a-TiO<sub>2</sub> at 4.1 OH nm⁻² with surface-bound O-Ru(EtCp)* from the Ru(EtCp)(pyrrolyl) + O-H* ligand-exchange step with pyrrole elimination, reaction Ru(EtCp)* + H2 → RuH* + EtCpH, cell footprint 1.46 nm² by HSE06-D3(BJ)//r2SCAN+rVV10 (remark: not checked against measurements; one patch of a glass that a learned potential made) => ΔE<sub>rxn</sub> (separated reactants → separated products) 2.23 eV
a-HfO<sub>2</sub> with 6.7 F/nm², reaction [C4H9S]* + Ru(tmm)(CO)3 → [C4H9S]Ru(tmm)(CO)2* + CO (Ru(tmm)(CO)3 = tricarbonyl(trimethylenemethane)ruthenium) at a full inhibitor layer of butanethiol (bound by BuSH + F* → C4H9S* + HF; 4.2 per nm²), less one molecule per cell,, cell footprint 1.19 nm² by rev-vdW-DF2//r2SCAN+rVV10 (remark: not checked against measurements; one patch of a glass that a learned potential made; the slab has a lower form) => ΔE<sub>r</sub> for forming the adsorbed products from the non-interacting reactants 0.83 eV
Ru(0001) (clean surface), reaction C5H7N2* + H2 → IMe + H* at a full inhibitor layer of 1,3-dimethylimidazol-2-ylidene (bound by IMe → C5H7N2* + ½ H2; 3.8 per nm²), cell footprint 1.57 nm² by r2SCAN+rVV10 (remark: this method missed its lab check on layers' densities and losses) => ΔE<sub>r</sub> for forming the adsorbed products from the non-interacting reactants -0.37 eV, ΔE<sub>rxn</sub> (separated reactants → separated products) 1.47 eV, reaction energy from the separated reactants to the separated products, with the surface annealed 1.34 eV, desorption energy of the gaseous by-product 1.84 eV
Cu(111) (clean surface), reaction [C4H9S]* + TiI4 → I* + [C4H9S]TiI3 at a full inhibitor layer of butanethiol (bound by BuSH → C4H9S* + ½ H2; 6.1 per nm²), less one molecule per cell,, cell footprint 1.48 nm² by r2SCAN+rVV10 (remark: not checked against measurements; the separated products may be too high) => ΔE<sub>rxn</sub> (separated reactants → separated products) -0.04 eV
(101) face of α-cristobalite (SiO<sub>2</sub>) bearing 4.9 single silanol groups per square nanometer, reaction O-H* + MoCl5 → O-MoCl4* + HCl at a full inhibitor layer of (dimethylamino)trimethylsilane (bound by SiMe3(NMe2) + H* → SiC3H9* + C2H7N; 2.5 per nm²), less one molecule per cell,, cell footprint 1.63 nm² by r2SCAN+rVV10 (remark: not checked against measurements) => ΔE<sub>r</sub> for forming the adsorbed products from the non-interacting reactants -0.54 eV, ΔE<sub>rxn</sub> (separated reactants → separated products) -0.47 eV
TiN(111) with NH adsorbed at full coverage in the would-be N positions of the next layer, reaction Ru(tmm)(CO)3 → Ru(tmm)(CO)2* + CO (Ru(tmm)(CO)3 = tricarbonyl(trimethylenemethane)ruthenium), cell footprint 0.93 nm² by optB88-vdW//r2SCAN+rVV10 (remark: not checked against measurements; a product has no bond to the surface, and might desorb) => ΔE<sub>r</sub> for forming the adsorbed products from the non-interacting reactants 0.69 eV, ΔE<sub>rxn</sub> (separated reactants → separated products) 0.94 eV, desorption energy of the gaseous by-product 0.26 eV
adsorbate-free (010) face of NiSi (Miller indices referred to the Pnma cell with b shortest), reaction Hf(NMe2)4 → C8H23HfN4* + H* (by C-H scission; Hf(NMe2)4 = tetrakis(dimethylamido)hafnium), cell footprint 1.13 nm² by RPBE//r2SCAN+rVV10 (remark: not checked against measurements; the slab has a lower form) => ΔE<sub>r</sub> for forming the adsorbed products from the non-interacting reactants 1.07 eV
a-Al<sub>2</sub>O<sub>3</sub> with a surface OH coverage of 7.2 per nm², reaction SiPh(OMe)3 → SiPh(OMe)2* + OMe* (with one of the surface's OH pulled off it and onto the Si, so that the unit has no bond to the surface; SiPh(OMe)3 = trimethoxy(phenyl)silane), cell footprint 2.22 nm² by r2SCAN+rVV10 (remark: not checked against measurements; a product has no bond to the surface, and might desorb; one patch of a glass that a learned potential made; the slab has a lower form) => ΔE<sub>r</sub> for forming the adsorbed products from the non-interacting reactants -1.21 eV
W(110) (clean surface), reaction AlEt3 → AlEt2* + Et* (AlEt3 = triethylaluminium) at a full inhibitor layer of aniline (bound by aniline → C6H6N* + ½ H2; 2.7 per nm²), cell footprint 1.48 nm² by r2SCAN+rVV10 (remark: not checked against measurements) => ΔE<sub>r</sub> for forming the adsorbed products from the non-interacting reactants 0.17 eV
amorphous Si<sub>2</sub>N<sub>2</sub>O surface model with NH<sub>2</sub>, OH and NH groups at respective areal densities of 1.7, 3.4 and 3.4 nm⁻², reaction N-H* + Ru(dmbd)(CO)3 → N-Ru(CO)3(dmbd·H)* (Ru(dmbd)(CO)3 = tricarbonyl(2,3-dimethylbutadiene)ruthenium), cell footprint 1.18 nm² by ωB97M-V//r2SCAN+rVV10 (remark: not checked against measurements; its edge-sharing tetrahedra may be unusually reactive; one patch of a glass that a learned potential made; the slab has a lower form) => ΔE<sub>r</sub> for forming the adsorbed products from the non-interacting reactants 0.72 eV
Si<sub>0.5</sub>Ge<sub>0.5</sub>(100) whose mixed Si-Ge dimers bear OH on Si and H on Ge, on alternating sides of the row, reaction O-[C3H9Si]* + HfCl4 → O-HfCl3* + [C3H9Si]Cl at a full inhibitor layer of (dimethylamino)trimethylsilane (bound by SiMe3(NMe2) + H* → SiC3H9* + C2H7N; 3.3 per nm²), cell footprint 1.22 nm² by rev-vdW-DF2//r2SCAN+rVV10 (remark: not checked against measurements; one random arrangement of the alloy) => ΔE<sub>r</sub> for forming the adsorbed products from the non-interacting reactants 1.94 eV, ΔE<sub>rxn</sub> (separated reactants → separated products) 0.09 eV
amorphous MoO<sub>3</sub> with 4.1 OH/nm² (model of the native oxide on Mo), reaction [C5H4N]H* + MoCl5 → [C5H4N]MoCl4* + HCl at a full inhibitor layer of pyridine (bound by pyridine → C5H4N* + H*; 2.0 per nm²), less one molecule per cell,, cell footprint 1.46 nm² by rev-vdW-DF2//r2SCAN+rVV10 (remark: not checked against measurements; one patch of a glass that a learned potential made) => ΔE<sub>r</sub> for forming the adsorbed products from the non-interacting reactants 0.21 eV, ΔE<sub>rxn</sub> (separated reactants → separated products) 0.79 eV
Pt(111) (clean surface), reaction [C4H9O3P]H* + Hf(NMe2)4 → [C4H9O3P]Hf(NMe2)3* + HNMe2 (Hf(NMe2)4 = tetrakis(dimethylamido)hafnium) at a full inhibitor layer of butylphosphonic acid (bound by BuPO3H2 → PC4H10O3* + ½ H2; 4.8 per nm²), less one molecule per cell,, cell footprint 1.67 nm² by r2SCAN+rVV10 (remark: not checked against measurements; the reference layer relaxed to a lower form) => ΔE<sub>r</sub> for forming the adsorbed products from the non-interacting reactants -2.90 eV, ΔE<sub>rxn</sub> (separated reactants → separated products) -1.66 eV
Si(100)(2×1) saturated with one NH<sub>2</sub>/H pair per dimer (all NH<sub>2</sub> on one side of the row), reaction [C4H9S]* + Hf(NMe2)4 → NMe2* + [C4H9S]Hf(NMe2)3 (Hf(NMe2)4 = tetrakis(dimethylamido)hafnium) at a full inhibitor layer of butanethiol (bound by BuSH + NH2* → C4H9S* + NH3; 3.4 per nm²), less one molecule per cell,, cell footprint 1.18 nm² by optB88-vdW//r2SCAN+rVV10 (remark: not checked against measurements) => ΔE<sub>r</sub> for forming the adsorbed products from the non-interacting reactants -1.15 eV
hydroxylated monoclinic ZrO2(-111), with 4.5 bridging OH per nm², reaction O-H* + Mo(cht)(CO)3 → O-Mo(CO)3(cht·H)* (Mo(cht)(CO)3 = tricarbonyl(cycloheptatriene)molybdenum), 1.33 nm² cell by optB88-vdW//r2SCAN+rVV10 (remark: not checked against measurements) => ΔE<sub>r</sub> for forming the adsorbed products from the non-interacting reactants -0.82 eV
amorphous Ta<sub>2</sub>O<sub>5</sub> with 4.7 OH/nm² after Ru(chd)(CO)<sub>3</sub> → Ru(chd)(CO)<sub>2</sub>* + CO, reaction Ru(chd)(CO)2* + H2 → Ru(chd)(CO)(H2)* + CO, cell footprint 1.27 nm² by HSE06-D3(BJ)//r2SCAN+rVV10 (remark: not checked against measurements; one patch of a glass that a learned potential made; the precursor's own reaction is doubtful; the slab has a lower form) => ΔE<sub>r</sub> for forming the adsorbed products from the non-interacting reactants 0.95 eV, ΔE<sub>rxn</sub> (separated reactants → separated products) 1.35 eV, desorption energy of the gaseous by-product 0.39 eV